Computed values

- a free-standing (011) film of 8 cation layers cut from polar orthorhombic (Pca21) Hf0.5Zr0.5O2, polar axis c, Hf and Zr in alternate planes, with 1 HF taken up on each face per 37 Å² cell: r²SCAN on r²SCAN+rVV10 geometries (remark: not checked against measurements; includes the effect of the field from its faces' net charge; it may have no barrier to the lower form; only metastable) surface excess energy per unit area relative to the parent crystal and gaseous HF at 0 K, averaged over both sides 0.690 J/m2, formation energy relative to monoclinic P21/c bulk and gas-phase HF at 0 K 256.3 meV per cation